Computed values

compound	space group	theory	result
As2 Cu2 O7	C2/m	r2SCAN shifted to the HSE06 gap	onset of direct absorption at 1 per μm 4.25 eV; calculated onset above band gap 0.09 eV; onset of direct absorption at 10 per μm 4.31 eV; direct absorption at 589 nm 0.00 per μm; efficiency of an ideal solar cell 0.5 μm thick by direct absorption 0.0 %
Nd2 Pr1 Rb3 S6	C2/m	r2SCAN+rVV10	mean Bader basin volume (Rb) 27.9 Å³; mean Bader basin volume (Pr) 20.1 Å³; mean Bader basin volume (Nd) 19.4 Å³; mean Bader basin volume (S) 34.7 Å³